| crystal | space group | case | functional | remark | result |
|---|---|---|---|---|---|
| Nb$_{2}$Co$_{2}$CuAg | Pmma | +3% shear, axes [100] and [010] | WC | - | density of states within about 0.4 eV of the Fermi level 1.288 states/eV per atom; spin polarisation near the Fermi level -2.93 %; largest spin moment on one atom 0.527 μB |
| MnFePtNi$_{5}$ | Immm | - | PW91 | - | density of states within about 0.4 eV of the Fermi level 0.815 states/eV per atom; spin polarisation near the Fermi level -19.25 %; largest spin moment on one atom 3.277 μB |
| AgPd$_{6}$AuSn$_{4}$ | P-3m1 | at a pressure of 1.5 GPa | r2SCAN | doubtful | density of states within about 0.4 eV of the Fermi level 0.314 states/eV per atom |
| ordered NbAs$_{0.5}$P$_{0.5}$ | Cm | - | revPBE | - | density of states within about 0.4 eV of the Fermi level 0.295 states/eV per atom |
| ordered Hf$_{0.5}$Ti$_{1.5}$N | Pmn2$_{1}$ | (001) plane strained biaxially by +1.2% | WC | - | density of states within about 0.4 eV of the Fermi level 0.530 states/eV per atom |
| NbWO$_{5}$ | Pmmm | - | r2SCAN | doubtful | density of states within about 0.4 eV of the Fermi level 0.317 states/eV per atom |
| VW$_{2}$NbS$_{8}$ | Pmm2 | uniaxial strain ∥ [100]: +2% | LDA | - | density of states within about 0.4 eV of the Fermi level 0.394 states/eV per atom; largest spin moment on one atom 0.000 μB |
| TiCuAl$_{4}$ | Cmme | - | PBEsol | - | density of states within about 0.4 eV of the Fermi level 0.592 states/eV per atom |
| ordered SnS$_{0.75}$SeTe$_{0.25}$ | P3m1 | - | optB88-vdW | - | density of states within about 0.4 eV of the Fermi level 0.510 states/eV per atom |
| HfZrTiN$_{3}$ | P-6m2 | (0001) plane strained biaxially by -1% | LDA | - | density of states within about 0.4 eV of the Fermi level 0.309 states/eV per atom |
| WMoSi2C4 | P3m1 | P3m1 order with 20% unlike pairs | AM05 | - | density of states within about 0.4 eV of the Fermi level 0.378 states/eV per atom |
| Ti2NbVS8 | Pmmm | +1.5% shear strain between [010] and [100] | AM05 | - | density of states within about 0.4 eV of the Fermi level 0.479 states/eV per atom; largest spin moment on one atom 0.002 μB |